Calculations on NbMoB4 (space group P6/mmm) (2 + 2 superlattice) with r2SCAN yield a ΔE$_{f}$ of -0.51 eV per atom.

With r2SCAN, we obtain for Ga2B2P3Sb (space group P3m1) a ΔE$_{f}$ of -0.04 eV per atom.